Computed values

TiMoCo3Pt3 (space group P-4m2), -2.25% biaxial strain in the (001) plane by GGA-PBEsol -> strain component in the direction normal to (001) 2.319 %
V3Te2Se4 (space group Cm), -1% uniaxial strain along [010] by PBEsol+DMFT -> max. long-lived d moment (PM state) 0.537 μ_B, largest instantaneous d-shell moment m_inst 1.956 μ_B, quasiparticle mass renormalization 1.423
TaNbO₄ (space group Pmn2₁), under 10 GPa by MACE-MPA-0 (machine-learned potential) -> mean atomic volume 12 Å^3/atom
Fe₃PtPd₂Ni₂ (space group Amm2), +0.5% (010) biaxial strain by GGA-PBEsol -> mean atomic volume 13 Å^3/atom